Computed values

crystal	space group	system	theory	remark	result
tetragonal Al₃Ti	I4/mmm, No. 139	Ti randomly substituted for Al, D022 structure, 12.0 per 100 lattice sites, or 16% of the Al sites, atoms at rest, averaged over directions	LDA + Kubo-Greenwood on PBEsol geometries	not checked against measurements	residual resistivity ρ_0 175 uOhm cm; residual resistivity per unit defect concentration 15 μΩ cm per % of sites
orthorhombic TiSi₂	Cmcm, No. 63	chemical (antisite) disorder, long-range order parameter 0.75, where 1 is ordered and 0 random, atoms at rest, averaged over directions	r²SCAN + Kubo-Greenwood on PBEsol geometries	not checked against measurements	residual resistivity ρ_0 176 uOhm cm
cubic ZrN	Fm-3m, No. 225	Si randomly substituted for Zr, 12.0 per 100 lattice sites, or 24% of the Zr sites, atoms at rest, averaged over directions	LDA + Kubo-Greenwood on PBEsol geometries	not checked against measurements; the lattice partly rebuilt itself on relaxing	residual resistivity ρ_0 161 uOhm cm; residual resistivity per unit defect concentration 13 μΩ cm per % of sites
cubic Al₃Sc	Pm-3m, No. 221	Sc lattice sites left vacant at random, 5.8 per 100 lattice sites, or 23% of the Sc sites, atoms at rest, averaged over directions	r²SCAN + Kubo-Greenwood on PBEsol geometries	not checked against measurements	residual resistivity ρ_0 57.2 uOhm cm; residual resistivity per unit defect concentration 9.9 μΩ cm per % of sites
tetragonal CuAl₂	I4/mcm, No. 140	Cu randomly substituted for Al, 11.9 per 100 lattice sites, or 18% of the Al sites, atoms at rest, averaged over directions	r²SCAN + Kubo-Greenwood on PBEsol geometries	not checked against measurements; over 15% unsure, as the sampled cells differ; the lattice partly rebuilt itself on relaxing; a cell changed shape, which a film might not allow	residual resistivity ρ_0 24.5 uOhm cm; residual resistivity per unit defect concentration 2.1 μΩ cm per % of sites
monoclinic CuAl	C2/m, No. 12	Al randomly substituted for Cu, 12.0 per 100 lattice sites, or 24% of the Cu sites, atoms at rest, averaged over directions	LDA + Kubo-Greenwood on PBEsol geometries	not checked against measurements	residual resistivity ρ_0 41.0 uOhm cm; residual resistivity per unit defect concentration 3.4 μΩ cm per % of sites
RuAl in amorphous form	-	melt-quenched, atoms at rest	r²SCAN + Kubo-Greenwood on PBEsol geometries	this method missed its lab check on glasses; one sample is partly crystalline; a learned potential made the glass	residual resistivity 212 uOhm cm
Ir₈₀P₂₀ in amorphous form	-	melt-quenched, atoms at rest	PBEsol + Kubo-Greenwood	the same calculation in r2SCAN missed its lab check on glasses; a learned potential made the glass	residual resistivity 136 uOhm cm
cubic NiSi₂	Fm-3m, No. 225	Ge randomly substituted for Si, 5.8 per 100 lattice sites, or 9% of the Si sites, atoms at rest, averaged over directions	PBEsol + Kubo-Greenwood	not checked against measurements; the extrapolation to zero broadening is over 20% unsure	residual resistivity ρ_0 6.6 uOhm cm; residual resistivity per unit defect concentration 1.1 μΩ cm per % of sites
orthorhombic RhSi	Pnma, No. 62	chemical (antisite) disorder, long-range order parameter 0.90, where 1 is ordered and 0 random, atoms at rest, averaged over directions	r²SCAN + Kubo-Greenwood on PBEsol geometries	not checked against measurements; the host has few or slow carriers, so it may be off severalfold; a cell changed shape, which a film might not allow	residual resistivity ρ_0 250 uOhm cm
W2N	I41/amd	randomly placed Si atoms on W sites, 3.1 per 100 lattice sites, or 5% of the W sites, atoms at rest, averaged over directions	r²SCAN + Kubo-Greenwood on PBEsol geometries	not checked against measurements; many defects may have changed form on relaxing	residual resistivity ρ_0 75.9 uOhm cm; residual resistivity per unit defect concentration 24 μΩ cm per % of sites
cubic Cu	Fm-3m, No. 225	Ru randomly substituted for Cu, 2.9 per 100 lattice sites, atoms at rest, averaged over directions	LDA + Kubo-Greenwood on PBEsol geometries	not checked against measurements; over 15% unsure, as the sampled cells differ	residual resistivity ρ_0 23.3 uOhm cm; residual resistivity per unit defect concentration 8.1 μΩ cm per % of sites
Mo₆₀Si₁₅N₂₅ in amorphous form	-	melt-quenched, atoms at rest	r²SCAN + Kubo-Greenwood on PBEsol geometries	this method missed its lab check on glasses; a learned potential made the glass	residual resistivity 170 uOhm cm
cubic RhAl	Pm-3m, No. 221	Al lattice sites left vacant at random, 2.8 per 100 lattice sites, or 6% of the Al sites, atoms at rest, averaged over directions	r²SCAN + Kubo-Greenwood on PBEsol geometries	not checked against measurements; the extrapolation to zero broadening is over 20% unsure	residual resistivity ρ_0 11.6 uOhm cm; residual resistivity per unit defect concentration 4.1 μΩ cm per % of sites
cubic Mo	Im-3m, No. 229	Si randomly substituted for Mo, 12.0 per 100 lattice sites, atoms at rest, averaged over directions	LDA + Kubo-Greenwood on PBEsol geometries	not checked against measurements	residual resistivity ρ_0 86.1 uOhm cm; residual resistivity per unit defect concentration 7.2 μΩ cm per % of sites
TaN in amorphous form	-	melt-quenched, atoms at rest	PBEsol + Kubo-Greenwood	the same calculation in r2SCAN missed its lab check on glasses; the true value may be far higher, owing to localization; a learned potential made the glass	residual resistivity 281 uOhm cm
tetragonal MoSi₂	I4/mmm, No. 139	randomly located nitrogen interstitial defects (N_i), 5.8 per 100 lattice sites, atoms at rest, averaged over directions	LDA + Kubo-Greenwood on PBEsol geometries	not checked against measurements; the extrapolation to zero broadening is over 20% unsure; the cells have too few levels near the Fermi level for a sure extrapolation; the true value may be far higher, owing to localization; the host has few or slow carriers, so it may be off severalfold	residual resistivity ρ_0 428 uOhm cm; residual resistivity per unit defect concentration 74 μΩ cm per % of sites
tetragonal WSi₂	I4/mmm, No. 139	Si randomly substituted for W, 5.8 per 100 lattice sites, or 17% of the W sites, atoms at rest, averaged over directions	r²SCAN + Kubo-Greenwood on PBEsol geometries	not checked against measurements; the host has few or slow carriers, so it may be off severalfold	residual resistivity ρ_0 285 uOhm cm; residual resistivity per unit defect concentration 49 μΩ cm per % of sites
amorphous IrSi	-	melt-quenched, atoms at rest	LDA + Kubo-Greenwood on PBEsol geometries	the same calculation in r2SCAN missed its lab check on glasses; the true value may be far higher, owing to localization; a learned potential made the glass	residual resistivity 370 uOhm cm
hexagonal NbSi₂	P6₂22, No. 180	Si randomly substituted for Nb, 12.2 per 100 lattice sites, or 37% of the Nb sites, atoms at rest, averaged over directions	LDA + Kubo-Greenwood on PBEsol geometries	not checked against measurements; the lattice partly rebuilt itself on relaxing	residual resistivity ρ_0 181 uOhm cm; residual resistivity per unit defect concentration 15 μΩ cm per % of sites
Rh	Fm-3m	randomly placed P atoms on Rh sites, 12.0 per 100 lattice sites, atoms at rest, averaged over directions	r²SCAN + Kubo-Greenwood on PBEsol geometries	not checked against measurements; many defects may have changed form on relaxing	residual resistivity ρ_0 54.8 uOhm cm; residual resistivity per unit defect concentration 4.6 μΩ cm per % of sites
orthorhombic NiSi	Pnma, No. 62	P randomly substituted for Si, 6.2 per 100 lattice sites, or 12% of the Si sites, atoms at rest, averaged over directions	r²SCAN + Kubo-Greenwood on PBEsol geometries	not checked against measurements	residual resistivity ρ_0 13.3 uOhm cm; residual resistivity per unit defect concentration 2.1 μΩ cm per % of sites
Pd₂Si in amorphous form	-	melt-quenched, atoms at rest	PBEsol + Kubo-Greenwood	the same calculation in r2SCAN missed its lab check on glasses; a learned potential made the glass	residual resistivity 157 uOhm cm
Mo₆₅Al₃₅ in amorphous form	-	melt-quenched, atoms at rest	r²SCAN + Kubo-Greenwood on PBEsol geometries	this method missed its lab check on glasses; a learned potential made the glass	residual resistivity 161 uOhm cm
hexagonal Ru	P6₃/mmc, No. 194	randomly located oxygen interstitial defects (O_i), 12.0 per 100 lattice sites, atoms at rest, averaged over directions	PBEsol + Kubo-Greenwood	not checked against measurements	residual resistivity ρ_0 77.0 uOhm cm; residual resistivity per unit defect concentration 6.4 μΩ cm per % of sites
AuAl2	Fm-3m	randomly placed Au atoms on Al sites, 5.8 per 100 lattice sites, or 9% of the Al sites, atoms at rest, averaged over directions	r²SCAN + Kubo-Greenwood on PBEsol geometries	not checked against measurements; spin-orbit coupling, which is left out, would probably raise it	residual resistivity ρ_0 18.8 uOhm cm; residual resistivity per unit defect concentration 3.2 μΩ cm per % of sites
trigonal Ta₂N	P-3m1, No. 164	Ta lattice sites left vacant at random, 6.1 per 100 lattice sites, or 9% of the Ta sites, atoms at rest, averaged over directions	r²SCAN + Kubo-Greenwood on PBEsol geometries	not checked against measurements	residual resistivity ρ_0 123 uOhm cm; residual resistivity per unit defect concentration 20 μΩ cm per % of sites
hexagonal Ti	P6₃/mmc, No. 194	randomly located oxygen interstitial defects (O_i), 3.1 per 100 lattice sites, atoms at rest, averaged over directions	r²SCAN + Kubo-Greenwood on PBEsol geometries	not checked against measurements; the extrapolation to zero broadening is over 20% unsure	residual resistivity ρ_0 32.2 uOhm cm; residual resistivity per unit defect concentration 10 μΩ cm per % of sites
cubic IrAl	Pm-3m, No. 221	chemical (antisite) disorder, long-range order parameter 0.91, where 1 is ordered and 0 random, atoms at rest, averaged over directions	PBEsol + Kubo-Greenwood	not checked against measurements; over 15% unsure, as the sampled cells differ; spin-orbit coupling, which is left out, would probably raise it; a cell changed shape, which a film might not allow	residual resistivity ρ_0 175 uOhm cm
trigonal Pt₂Al₃	P-3m1, No. 164	Pt randomly substituted for Al, 6.0 per 100 lattice sites, or 10% of the Al sites, atoms at rest, averaged over directions	r²SCAN + Kubo-Greenwood on PBEsol geometries	not checked against measurements; spin-orbit coupling, which is left out, would probably raise it	residual resistivity ρ_0 67.9 uOhm cm; residual resistivity per unit defect concentration 11 μΩ cm per % of sites
cubic TaC	Fm-3m, No. 225	C lattice sites left vacant at random, 12.0 per 100 lattice sites, or 24% of the C sites, atoms at rest, averaged over directions	r²SCAN + Kubo-Greenwood on PBEsol geometries	not checked against measurements	residual resistivity ρ_0 148 uOhm cm; residual resistivity per unit defect concentration 12 μΩ cm per % of sites
W₆₅P₃₅ in amorphous form	-	melt-quenched, atoms at rest	PBEsol + Kubo-Greenwood	the same calculation in r2SCAN missed its lab check on glasses; a learned potential made the glass	residual resistivity 168 uOhm cm